Computed values

an O vacancy with added Cl near the interface of amorphous Al2O3 on amorphous InGaZnO4, 6.4 Å into the amorphous InGaZnO4 from interface 1 by HISS (remark: one site in one model; includes a wider rearrangement of the stack; the same calculation in HSE06 missed its lab check) => defect level (+3/+1) above EV of a-InGaZnO4 1.42 eV